Calculated properties

According to RPBE, the (101) surface of Cu3S2 [P-421m] (slab: large) has a H adsorption energy (RPBE) of 0.01 eV. At the RPBE level, the (101) surface of FeNiSi4 [P4/mmm] (slab: large) shows a H adsorption energy (RPBE) of -0.36 eV, a S adsorption energy (RPBE) of -0.86 eV and a RPBE adsorption energy of H relative to that of S of 0.51 eV. According to RPBE, a (010)-oriented Bi4PtRh3BaK surface [P-1] (slab: large) has a H adsorption energy (RPBE) of -0.15 eV, a S adsorption energy (RPBE) of -0.81 eV and a RPBE adsorption energy of H relative to that of S of 0.66 eV. At the RPBE level, a (10-14)-oriented TiScP2 surface [R-3m] (slab: large) shows a H adsorption energy (RPBE) of 0.69 eV, a ΔE_ads(CO) at the RPBE level of -0.57 eV and a RPBE adsorption energy of H relative to that of CO of 1.26 eV. According to RPBE, the (10-10) surface of ZnFe3Ga28N32 [P3m1] (slab: large) has a H adsorption energy (RPBE) of -2.32 eV, a Cl adsorption energy (RPBE) of -0.74 eV and a RPBE adsorption energy of H relative to that of Cl of -1.59 eV. According to RPBE, the (111) surface plane of lanthanum nickel dicarbide (LaNiC2) [Amm2] has a H adsorption energy (RPBE) of -1.09 eV. At the RPBE level, a (100)-oriented Pd2RhAs6 surface [P21/c] shows a H adsorption energy (RPBE) of -0.01 eV. According to RPBE, the (001) surface of Mg2Rh2PtBi [P4/nmm] has a H adsorption energy (RPBE) of -0.49 eV. According to RPBE, a (201)-oriented Nb3ScC4 surface [Cmmm] has a H adsorption energy (RPBE) of -0.17 eV, a ΔE_ads(OH) at the RPBE level of 0.07 eV and a RPBE adsorption energy of H relative to that of OH of -0.24 eV. According to RPBE, a (100)-oriented InBiS2 surface [P21/m] (remark: relaxed again to a volume 10% larger than its try's) has a H adsorption energy (RPBE) of 0.47 eV. At the RPBE level, the (0001) surface plane of zinc metal (Zn) [P63/mmc] (remark: relaxed again to a c axis 7% longer than its try's) shows a H adsorption energy (RPBE) of 0.75 eV, a ΔE_ads(HCOO) at the RPBE level of -0.65 eV and a RPBE adsorption energy of H relative to that of HCOO of 1.41 eV. At the RPBE level, a (110)-oriented Ru2FeTa surface [Fm-3m] (slab: large) shows a H adsorption energy (RPBE) of -0.65 eV. According to RPBE, a (001)-oriented CoFe6Ge surface [P4/mmm] (slab: large) has a H adsorption energy (RPBE) of -0.28 eV, a N adsorption energy (RPBE) of -1.08 eV and a RPBE adsorption energy of H relative to that of N of 0.80 eV. According to RPBE, the (211) surface of Mn4Ir7Ge6 [Im-3m] has a H adsorption energy (RPBE) of -0.54 eV, a ΔE_ads(OH) at the RPBE level of -0.34 eV and a RPBE adsorption energy of H relative to that of OH of -0.20 eV. At the RPBE level, the (101) surface of MnP-type MoAs [Pnma] (slab: large) shows a H adsorption energy (RPBE) of -0.58 eV, a N adsorption energy (RPBE) of -0.12 eV and a RPBE adsorption energy of H relative to that of N of -0.45 eV. According to RPBE, a (210)-oriented RhTaGe surface [Pnma] has a H adsorption energy (RPBE) of -0.42 eV, a S adsorption energy (RPBE) of -1.47 eV and a RPBE adsorption energy of H relative to that of S of 1.04 eV.